Calculated properties

RPBE predicts that a (0001)-oriented surface of bismuth nickel indium oxide BiNi₂InO₆ in R3 has a RPBE Ead(OOH) of 3.82 eV.
RPBE gives a (100)-oriented surface of silver cadmium antimonide AgCdSb in F4̄3m (slab: large) a RPBE Ead(OOH) of 3.641 eV.
RPBE gives a (101̄)-oriented surface of telluropalladinite (Pd₉Te₄) (slab: large) a RPBE Ead(OOH) of 4.12 eV.
RPBE predicts that a (110)-oriented surface of spinel Co₂TiO₄ in Fd3̄m (slab: large) has a RPBE Ead(OOH) of 3.443 eV.